Calculated properties

Formula  Space group  Case  Theory  Range of ⁵⁷Fe Mössbauer isomer shifts across sites [mm/s]  QS of ⁵⁷Fe [mm/s]
orthorhombic Fe$_{3}$Al$_{2}$Si$_{4}$  Cmcm, #63  element: Fe  r2SCAN  0.01  0.94